Computed values

formula & symmetry & case & functional & remark & surface energy γ [J m-2] \\
\hline
Na2MnCl4 & Pbam & (010) surface & r²SCAN & - & 0.27 \\
GeSiTi(131) slab & Cmcm & - & r²SCAN & - & 1.42 \\
AgGaMgSe$_{3}$(31$\bar{1}$) slab & Cm & - & r²SCAN+rVV10 & - & 0.54 \\
Ge$_{2}$O$_{6}$Sn(100) slab & P4$_{2}$/mnm & - & r²SCAN & - & 1.18 \\
As$_{2}$CaRh(001) slab & Pnma & - & r²SCAN+rVV10 & - & 1.06 \\
Ga$_{2}$S$_{3}$(01$\bar{1}$5) slab & R$\bar{3}$m & - & r²SCAN+rVV10 & perhaps lowered by a distortion & 0.34 \\
antiperovskite CFe$_{3}$Ga(0001) slab & - & - & r²SCAN & - & 2.18 \\
Fe$_{4}$Mn(013) slab & Fmmm & - & r²SCAN & - & 2.12 \\